Compound & Space group & Case & experimental value & Theory & Remark & Surface energy [J/m^2] \\
\hline
ReEuBa$_2$O$_6$ & Fm-3m & (110) face, 11.9 Å thin film & - & GGA-PBEsol & not the ground state & 0.96 \\
AlNbO4 & I41md & (110) surface, 9.1 Å film & - & vdW-DF2 & doubtful: it includes the strain energy of another functional's geometry & 0.95 \\
lutetium dodecaboride & Fm-3m & (001) face, 11.1 Å thin film & - & r2SCAN+rVV10 & - & 4.21 \\
Sn$_3$La$_6$O$_2$ & I4/mmm & (101) face, 14.3 Å thin film & - & SevenNet-0 (machine-learned potential) & - & 0.62 \\
IrLaGe & P2$_1$3 & (001) face, 6.5 Å thin film & - & r²SCAN & - & 1.30 \\
ThPo$_2$Br$_2$ & C2/m & (001) face, 13.5 Å thin film & - & HSEsol & doubtful: it includes the strain energy of another functional's geometry & 0.07 \\
InSrClBr$_2$ & P2$_1$/m & (010) face, 14.1 Å thin film & - & r²SCAN & - & 0.21 \\
Zn$_5$Pd$_4$Hf & P4/mmm & (101) face, 12.1 Å thin film & - & WC & doubtful: it includes the strain energy of another functional's geometry & 1.99 \\
ZnIr$_6$Ti$_5$ & Immm & (001) face, 18.5 Å thin film & - & DFT-LDA & doubtful: it includes the strain energy of another functional's geometry & 3.15 \\
CoLaGeN & P4/nmm & (100) face, 7.6 Å thin film & - & MACE-MPA-0 (machine-learned potential) & - & 1.32 \\
aluminium oxide & P2$_1$/c & (001) face, 7.5 Å thin film & Al2O3 (phase not stated): mean surface energy = 0.905 J/m² (polycrystal) & r2SCAN+D3(BJ)-ATM & - & 1.57 \\
Zn$_6$TiSc$_2$ & P6/mmm & (10-10) face, 12.8 Å thin film & - & PET-OMat-S (machine-learned potential) & - & 1.35 \\